Simulation summary

r2SCAN+rVV10 predicts that an ultrathin sheet of ordered W0.5Mo0.5S0.5Te1.5 [P21/m] (1-layer slab) has an optical absorption of the free-standing film at λ = 589 nm of 10.33 % and an optical absorption of the free-standing film at λ = 193 nm of 9.719 %.
r2SCAN meta-GGA predicts that a (110)-oriented film of gallium nitride (with a thickness of about 8 Å) has an optical absorption of the free-standing film at λ = 589 nm of 4.026 % and an optical absorption of the free-standing film at λ = 193 nm of 16.64 %.
HSEsol gives a Ga3NP2(100) slab [I-4m2] (7.3 Å thick layer) an optical absorption of the free-standing film at λ = 589 nm of 1.107 % and an optical absorption of the free-standing film at λ = 193 nm of 22.66 %.
SOGGA predicts that a rocksalt cadmium oxide(001) slab (7.1 Å thick layer) has an optical absorption of the free-standing film at λ = 589 nm of 2.928 % and an optical absorption of the free-standing film at λ = 193 nm of 6.791 %.
rVV10 predicts that an ultrathin sheet of HgPH3 [P21/m] (1-layer slab) has an optical absorption of the free-standing film at λ = 589 nm of 0.000 % and an optical absorption of the free-standing film at λ = 193 nm of 4.955 %.